{"compound": "W2MoCrC4", "space_group": "Pmm2, No. 25", "system": "-1.5% (001) biaxial strain", "method": "LAK", "density of states within about 0.2 eV of the Fermi energy [states/eV per atom]": 0.188}
{"compound": "MnRhGe", "space_group": "P-62m, No. 189", "method": "DFT-r2SCAN", "density of states within about 0.2 eV of the Fermi energy [states/eV per atom]": 0.302, "spin polarization around the Fermi energy [%]": -39.42, "maximum local spin moment [μ_B]": 3.876}
{"compound": "ordered Ta0.25Nb0.75P", "space_group": "Pmm2, No. 25", "system": "+1.2% (010) biaxial strain", "method": "SCAN", "remark": "doubtful: the k-mesh, or the interpolation on it, may be too coarse", "density of states within about 0.2 eV of the Fermi energy [states/eV per atom]": 0.118}
{"compound": "B2 ScRu", "space_group": "Pm-3m, No. 221", "method": "DFT-PBEsol", "density of states within about 0.2 eV of the Fermi energy [states/eV per atom]": 0.902, "average electron speed at the Fermi level [10⁵ m/s]": 5.301, "isotropically averaged Drude plasma energy [eV]": 7.544, "ρ × λ (directional average) [10⁻¹⁶ Ω m²]": 6.245}
{"compound": "Zr3Ta3Sb4", "space_group": "Amm2, No. 38", "method": "DFT-r2SCAN", "remark": "doubtful", "density of states within about 0.2 eV of the Fermi energy [states/eV per atom]": 0.722}
{"compound": "Co7Ni", "space_group": "Pmm2, No. 25", "system": "(001) biaxial strain, ε∥ = +1.5%, ε⊥ = 0", "method": "DFT-r2SCAN", "density of states within about 0.2 eV of the Fermi energy [states/eV per atom]": 0.820, "spin polarization around the Fermi energy [%]": -70.81, "maximum local spin moment [μ_B]": 1.869, "E_strain [meV per atom]": 7.000, "average in-plane normal stress (+ tensile, − compressive) [GPa]": 6.992}
{"compound": "TaNi3", "space_group": "Pmmn, No. 59", "method": "revTPSS", "density of states within about 0.2 eV of the Fermi energy [states/eV per atom]": 0.620}
{"compound": "C7Sn", "space_group": "Cm", "method": "DFT-r2SCAN", "density of states within about 0.2 eV of the Fermi energy [states/eV per atom]": 0.202}
{"compound": "Nb2Zr3N5", "space_group": "R-3m, No. 166", "system": "cell parameters taken from Hf2Zr3N5", "method": "r²SCAN+rVV10+SOC", "density of states within about 0.2 eV of the Fermi energy [states/eV per atom]": 0.390}
{"compound": "ordered Ga1.5Al0.5AsBi", "space_group": "Pm, No. 6", "system": "-1% (001) biaxial strain", "method": "DFT-PBE", "density of states within about 0.2 eV of the Fermi energy [states/eV per atom]": 0.095, "E_strain [meV per atom]": 1.906, "average in-plane normal stress (+ tensile, − compressive) [GPa]": -1.035}
{"compound": "KBiRu2O6", "space_group": "P4/mmm", "method": "DFT-PBE", "density of states within about 0.2 eV of the Fermi energy [states/eV per atom]": 0.515}
{"compound": "SrScSn2Si2", "space_group": "Amm2, No. 38", "system": "(001) biaxial strain, ε∥ = -1.5%, ε⊥ = 0", "method": "DFT (LDA)", "density of states within about 0.2 eV of the Fermi energy [states/eV per atom]": 0.435, "average in-plane normal stress (+ tensile, − compressive) [GPa]": -2.388}